ωB97X-D3(BJ) gives the gas-phase oxidative addition Rh(EtCp)(CO) + GeH4 → RhH(EtCp)(GeH3)(CO) a Hirshfeld atomic charge q(Rh) in the product of 0.24 e.